Compound	Space group	Case	Theory	Result
Ge<sub>4</sub>SSe<sub>3</sub>	No. 6	+0.5% biaxial strain in the (001) plane	rev-vdW-DF2	longest distance from Ge to its first shell of neighbours 2.606 Å; strain normal to the (001) plane -0.192 %
CGeSi4	Imm2	+1.5% uniaxial strain along [100]	PBEsol	longest distance from Ge to its first shell of neighbours 2.331 Å; mean transverse strain -0.396 %
Ni4GeSi3	Pm	+0.5% uniaxial strain along [100]	PBE	longest distance from Ge to its first shell of neighbours 2.747 Å; mean transverse strain -0.157 %
GeHf2O6	C222	+0.5% biaxial strain in the (100) plane	PBE	longest distance from Ge to its first shell of neighbours 1.758 Å; strain normal to the (100) plane -0.685 %